Computed values

- T′-Nd2CuO4 (#139): r2SCAN+U shear modulus 68.8 GPa, Young's modulus 179 GPa